Computed values

| formula | space group | theory | spontaneous magnetization [T] | spin polarisation at the Fermi level [%] |
|---|---|---|---|---|
| Ti₅Ni₂Zn₄ | Pbam | r2SCAN meta-GGA | 0.13 | -8 |